Computed values

According to r2SCAN meta-GGA, SrCaMg$_{2}$ (No. 225) has a formation enthalpy of -0.06 eV/atom. According to r2SCAN meta-GGA, AlPO4 (Cmcm) has an energy spacing of the two uppermost valence bands of 0.34 eV.